Calculations on Y2Co (space group C2/m) with DFT-r2SCAN yield a bulk modulus K of 49 GPa.

With DFT-r2SCAN, we obtain for ordered Mg0.8Zn0.2O (space group I4/m) a bulk modulus K of 172 GPa.